First-principles data

[WC] C15 TiCo₂ (No. 227): theoretical electronic band gap = 0.0 eV
[r2SCAN] tetragonal CsAgCdTe₂ (No. 119): theoretical electronic band gap = 1.4 eV
[HSE06] tetragonal InGa₂Al₂N₅ (No. 119): theoretical electronic band gap = 2.7 eV
[HSE06] TiNbV4 (F-43m), on the lattice of TiNbCr4: theoretical electronic band gap = 0.0 eV
[r2SCAN+D3(BJ)] rhombohedral bismuth telluride (No. 166): theoretical electronic band gap = 0.7 eV [experimental value: band gap 0.13 eV (trigonal)]
[PBEsol] tetragonal Zr₂PdAuCu₂In₂ (No. 115): theoretical electronic band gap = 0.0 eV
[r2SCAN] monoclinic LuZrGe₄ (No. 6): theoretical electronic band gap = 0.0 eV
[evGW0@r2SCAN] monoclinic AsNO (No. 9): theoretical electronic band gap = 5.1 eV